| Compound | Space group | Functional | Net moment [μB per atom] |
|---|---|---|---|
| NaAuZn | Pnma | r2SCAN+rVV10 | 0.0 |
| SbBrF$_2$ | Ama2 | r2SCAN+rVV10 | 0.0 |